Calculated properties

HSE06 run on monoclinic HfO2, Ba–S complex (BaHf–SO), ground-state configuration in each charge state (remark: not checked against measurements) finished: hydrostatic strain-induced shift in formation energy for charge state q = 0 at ΔV/V = -1.5% = 380 meV, hydrostatic strain-induced shift in formation energy for charge state q = 0 at ΔV/V = +1.5% = -403 meV, strain-induced shift in formation energy under -2% in-plane biaxial strain on (001), charge state q = 0 = 971 meV, strain-induced shift in formation energy under +2% in-plane biaxial strain on (001), charge state q = 0 = -964 meV, ΔEf (q = 0) at -1% strain under uniaxial stress along [100] = 147 meV, ΔEf (q = 0) at +1% strain under uniaxial stress along [100] = -163 meV